Computed values

At the HSE06 level, ordered Mg0.25Cd0.25Hg0.25Zn0.25S (space group I-4) shows a ΔEf of -0.86 eV/atom.
At the optB88-vdW level, ordered Hf0.75Zr0.25N (space group C2/c) (remark: doubtful: it includes the strain energy of another functional's geometry) shows a ΔEf of -2.15 eV/atom.